First-principles data

With HSE06-D3(BJ)//r²SCAN+rVV10 with a ωB97M-V cluster correction, we obtain for the reaction O-SnBr3* + H2O → O-SnBr2(OH)* + HBr (co-reactant's ligand exchange; following O-H* + SnBr4 → O-SnBr3* + HBr; the grafted Sn is bonded to one O of the surface) on α-cristobalite SiO2(101) with a single-silanol density of 4.9 nm⁻² (1.63 nm² surface cell) (remark: r2SCAN+rVV10 missed its lab check on barriers) a reaction barrier with respect to the adsorbed initial state of 1.29 eV, a transition-state energy relative to the separated reactants of 0.34 eV, a back-reaction barrier from the surface-bound products of 0.17 eV and an overall barrier for reaction and desorption, taken as the largest uphill energy difference from any earlier to any later state of 1.54 eV. With HSE06-D3(BJ)//r²SCAN+rVV10 with a CCSD(T) cluster correction, we obtain for the etch step (*Ge)SiH2(OH) + H2O(g) → *GeH + SiH2(OH)2(g) (H2O breaking the last Si-Ge back bond) on Ge(111), with one H on each top Ge atom (1.25 nm² cell) (remark: r2SCAN+rVV10 missed its lab check on barriers) an activation energy E_a with respect to the adsorbed reactant state of 1.32 eV, a transition-state energy relative to the separated reactants of 0.98 eV and an energy barrier for the back reaction from the adsorbed product complex of 1.87 eV.